According to BLYP, RhCu5Al2 (R-3m) has an energy of formation of -0.22 eV per atom.

At the r²SCAN+rVV10 level, SbNbS4 (P-6m2) shows a density of states within about 0.2 eV of the Fermi level of 0.617 states/eV per atom.

At the BLYP level, NiO (R-3m) (+3% (0001) biaxial strain, out-of-plane dimension fixed) shows a largest spin moment on one atom of 1.363 μB. Experimentally, unstrained NiO (NaCl type, rhombohedrally distorted, R-3m) has an ordered moment of 1.8 μB (for Ni).

According to MACE-MPA-0 (machine-learned potential), MgZn2O3 (P63mc) (on the lattice of CdZn2O3) has a shear modulus (Hill average) of 42.27 GPa, a Young's modulus (Hill average) of 104.4 GPa, an elastic constant C11 of 128.3 GPa, an elastic constant C12 of 44.48 GPa, an elastic constant C13 of 27.01 GPa and an elastic constant C33 of 136.6 GPa.

At the DFT-PBEsol level, Cd3ZnS2Se2 (R3m) (-1.5% biaxial strain in the (11-20) plane) shows a calculated smallest direct gap of 0.526 eV.

According to DFT-PBEsol, Li2Ag (P6/mmm) has an elastic constant C13 of 18.67 GPa, an elastic constant C33 of 113.9 GPa, an elastic constant C44 of 9.42 GPa, a Drude plasma energy (mean over directions) of 6.528 eV, a Drude plasma energy (in the basal plane) of 6.395 eV and a Drude plasma energy (along c) of 6.785 eV.

According to HSE06@PBE, In3Ga2Al3N8 (P3m1) (+2.4% [11-20] uniaxial strain) has a calculated band gap of 1.47 eV.

At the DFT (LDA) level, a freestanding sheet of GeSSe (fixed TiSSe cell) shows a mean distance to the nearest neighbour of 2.423 Å, a height between the outermost atoms of 2.949 Å and a mean distance from the Ge site to its 6 nearest neighbours of 2.443 Å.

According to MACE-MPA-0 (machine-learned potential), Sn6S5Se (P-3m1) has a volume of 25.6 Å³ per atom.

According to DFT-PBE, ReVS4 (P-6m2) (remark: doubtful: it includes the strain energy of another functional's geometry) has an energy of formation of -0.57 eV per atom.

At the vdW-DF-cx level, In4Te2SeS (P3m1) (ε_biax = -1.5% in the (0001) plane) shows a volume of 30.7 Å³ per atom.

At the DFT-PBE level, Hg7S2Se5 (R3m) shows a volume of 29.7 Å³ per atom.

At the optB88-vdW level, 1T-PtSe2 (P-3m1) (remark: doubtful: it relaxed to a cell whose proportions differ from the given one's by over 8%) shows a bulk modulus of 43 GPa.

According to DFT-PBEsol, SnGe2 (C2/m) (ε_biax = +2% in the (001) plane) has a lattice constant a of 14.22 Å, a lattice constant b of 4.303 Å, a lattice constant c of 5.912 Å, a density of 5.367 g/cm³, a mean distance to the nearest neighbour of 2.542 Å and a shortest distance from Sn to its first shell of neighbours of 2.647 Å.

According to PBE+D3(BJ), AuO2 (Cmcm) (+3% biaxial strain in the (001) plane) has a volume of 14.1 Å³ per atom.

At the DFT-PBE level, MgZnO2 (P3m1) (+1.6% uniaxial strain along [0001]) shows a lattice constant a of 3.284 Å, a lattice constant c of 5.291 Å, a density of 4.088 g/cm³, a mean distance to the nearest neighbour of 1.999 Å, a shortest distance from Mg to its first shell of neighbours of 1.986 Å and a longest distance from Mg to its first shell of neighbours of 2.010 Å.

According to HSE06@PBE, ordered Ge0.75Si0.25O2 (C2/m) has a calculated smallest direct gap of 4.288 eV.

At the PET-OMAD-S (machine-learned potential) level, WSe3 (P6/mmm) shows an elastic constant C44 of 9.89 GPa, a Poisson's ratio (Hill average) of 0.310, a longitudinal speed of sound in a polycrystal of 4.236 km/s, a transverse speed of sound in a polycrystal of 2.222 km/s and an elastic Debye temperature of 234.4 K.

According to DFT-PBEsol, InAg3O2 (R-3m) (at 7.5 GPa) (remark: without LO-TO splitting) has a top optical phonon of 552 cm⁻¹.

At the DFT-PBEsol level, Sc3InAl3N7 (I4mm) (+2.25% [110]/[001] shear strain) shows a calculated band gap of 0.19 eV.

At the EAM (force field) level, dhcp Al (ε_biax = +3% in the (0001) plane) shows an energy relative to the unstrained cell of 9.551 meV/atom and a mean in-plane stress, positive in tension of 3.049 GPa.

At the GFN1-xTB (tight binding) level, PbSi5C6 (Cm) (remark: without LO-TO splitting) shows a top optical phonon of 854 cm⁻¹.

According to PET-MAD-S 1.6 (machine-learned potential), In2BAsSb2 (Pm) has an elastic Debye temperature of 240.4 K.

At the optB86b-vdW level, CoIrAl2 (P4/mmm) shows a density of states within about 0.2 eV of the Fermi level of 0.320 states/eV per atom, a mean Fermi velocity of 3.895 10⁵ m/s, a spin polarisation near the Fermi level of 19.29 % and a largest spin moment on one atom of 0.276 μB.